PBEsol gives LaScIn<sub>2</sub>O<sub>6</sub> (R-3, no. 148) a formation energy per atom of -2.52 eV/atom.
PBEsol gives NaAu<sub>3</sub>HfTe<sub>4</sub> (P-43m, no. 215) a formation energy per atom of -0.39 eV/atom.
PBEsol gives WRuNi<sub>2</sub> (I4/mmm, no. 139) a formation energy per atom of -0.03 eV/atom.
r2SCAN predicts that Al<sub>2</sub>Ga<sub>2</sub>SbAs<sub>3</sub> (Pmm2, no. 25) has a formation energy per atom of -0.44 eV/atom.
PBEsol predicts that NaKH<sub>2</sub> (R3m, no. 160) has a formation energy per atom of -0.13 eV/atom.
MS0 gives SrNb<sub>2</sub>O<sub>6</sub> (strontium metaniobate) (C2/m, no. 12) (remark: doubtful: it includes the strain energy of another functional's geometry) a formation energy per atom of -3.09 eV/atom.
PBEsol gives CaYIr3Rh (R3m) a formation energy per atom of -0.61 eV/atom.
PET-OMAD-S+D3(BJ) (machine-learned potential) gives In2Te5 (I4/m) a formation energy per atom of -0.16 eV/atom. Experiment gives In2Te5 (phase not stated) a formation enthalpy of -175.3 kJ/mol (298.15 K).
HSE06 predicts that Al<sub>4</sub>NP<sub>2</sub>As (Pm, no. 6) (remark: doubtful: it includes the strain energy of another functional's geometry) has a formation energy per atom of -0.70 eV/atom.
MACE-MPA-0 (machine-learned potential) gives Cd<sub>3</sub>SbCl<sub>3</sub> (Pm, no. 6) a formation energy per atom of -0.75 eV/atom.
PBEsol gives WNi2 (Cmcm) a formation energy per atom of -0.11 eV/atom.
PBEsol gives FeNi<sub>3</sub> (I4/mmm, no. 139) a formation energy per atom of -0.07 eV/atom.
HSE06 gives Fe2PtPd (Cmmm) a formation energy per atom of -0.46 eV/atom.
SevenNet-l3i5+D3(BJ) (machine-learned potential) predicts that YGaCO (R-3m) has a formation energy per atom of -1.41 eV/atom.
PET-MAD-S 1.6 (machine-learned potential) predicts that K<sub>2</sub>AgLiTeSe (I2<sub>1</sub>2<sub>1</sub>2<sub>1</sub>, no. 24) has a formation energy per atom of -1.06 eV/atom.
OFR2 gives β-Ti<sub>3</sub>Au (remark: doubtful: it includes the strain energy of another functional's geometry) a formation energy per atom of -0.38 eV/atom.